Task: estimate the DFT (r2SCAN) result for Sm3Co4Sn13 (Pm-3n).
Answer: states at the Fermi level 0.36 per eV per atom

Task: estimate the DFT (r2SCAN) result for Ag3 Ca3 In8 (Immm, No. 71).
Answer: states at the Fermi level 0.24 per eV per atom

Task: estimate the DFT (r2SCAN) result for EuGe2-type BaSi2.
Answer: states at the Fermi level 0.28 per eV per atom

Task: estimate the DFT (r2SCAN) result for Ni2 Rh1 S4 (P-1, No. 2).
Answer: states at the Fermi level 0.30 per eV per atom

Q: What does DFT (r2SCAN) give for Fe3 Ni3 Rh2 (Pmmm, No. 47)?
A: The states at the Fermi level is 0.65 per eV per atom.

Q: What does DFT (r2SCAN) give for Al7 Cu5 Sc1 (Imm2, No. 44)?
A: The states at the Fermi level is 0.23 per eV per atom.

Q: What does DFT (r2SCAN) give for B2 Nd1 Rh3 (P6/mmm, No. 191)?
A: The states at the Fermi level is 0.46 per eV per atom.

Task: estimate the DFT (r2SCAN) result for Ga2 Mg2 Sr1 Zn2 (R-3m, No. 166).
Answer: states at the Fermi level 0.24 per eV per atom

Task: estimate the DFT (r2SCAN) result for La1 Ni9 Zn2 (P4/mbm, No. 127).
Answer: states at the Fermi level 0.85 per eV per atom

Task: estimate the DFT (r2SCAN) result for Al5 Pb1 Ra5 (P-6m2, No. 187).
Answer: states at the Fermi level 0.37 per eV per atom

Q: What does DFT (r2SCAN) give for As1 Ge1 Zr4 (P4/mcc, No. 124)?
A: The states at the Fermi level is 0.33 per eV per atom.

Task: estimate the DFT (r2SCAN) result for Ag1 Se8 V4 (C2/m, No. 12).
Answer: states at the Fermi level 0.27 per eV per atom

Q: What does DFT (r2SCAN) give for Au12 Pd3 Pt1 (P4/mmm, No. 123)?
A: The states at the Fermi level is 0.35 per eV per atom.

Q: What does DFT (r2SCAN) give for Cu1 Ga2 Y3 (Pnma, No. 62)?
A: The states at the Fermi level is 0.67 per eV per atom.

Task: estimate the DFT (r2SCAN) result for Ba3Ga2Ge4 (C2/m).
Answer: states at the Fermi level 0.49 per eV per atom

Q: What does DFT (r2SCAN) give for Co1 Cr8 Cu3 Se16 (P-4m2, No. 115)?
A: The states at the Fermi level is 0.35 per eV per atom.